Q: What does HSE give for Bi$_{7}$Ni$_{4}$AsO$_{24}$ (space group P2/c)?
A: The net spin moment is 0.00 Bohr magnetons per atom.

Task: estimate the r²SCAN result for Nb$_{11}$RuSi$_{24}$ (space group C222).
Answer: bulk elastic modulus 186 GPa

Q: What does r²SCAN give for the (112) face of perovskite lanthanum yttriate?
A: The γ$_{surf}$ is 1.13 J/m2.

Task: estimate the r2SCAN+U+rVV10 result for TiO(NO$_{3}$)$_{2}$ (titanium oxynitrate) (space group P3$_{1}$).
Answer: E$_{form}$ -1.10 eV per atom

Q: What does r²SCAN give for Y$_{6}$O$_{6}$(CN$_{2}$)$_{2}$Se (space group P$\bar{3}$m1)?
A: The bulk elastic modulus is 125 GPa.

Task: estimate the r²SCAN result for Ni$_{2}$Fe$_{3}$Te$_{4}$ (space group C2/m).
Answer: bulk elastic modulus 59 GPa

Q: What does r2SCAN+rVV10 give for Mg3Sc6Hf2Te16 (space group C2/m)?
A: The average volume per atom is 29.4 A^3/atom.

Q: What does r²SCAN give for the (100) face of Pt$_{3}$PbSb$_{2}$ (space group Cmcm)?
A: The electron work function is 4.59 eV.

Q: What does r²SCAN give for Ni48Si12CAs4 (space group R-3m) (no spin)?
A: The E$_{form}$ is -0.32 eV per atom.

Task: estimate the r2SCAN+rVV10 result for CdZn$_{3}$S$_{4}$ (space group R3m).
Answer: average volume per atom 20.7 A^3/atom

Q: What does r2SCAN+U+rVV10 give for CuPdSi$_{2}$O$_{6}$ (space group Pmma)?
A: The E$_{form}$ is -2.02 eV per atom.

Task: estimate the HSEsol result for CuIn$_{5}$S$_{8}$ (space group R$\bar{3}$m).
Answer: average volume per atom 21.6 A^3/atom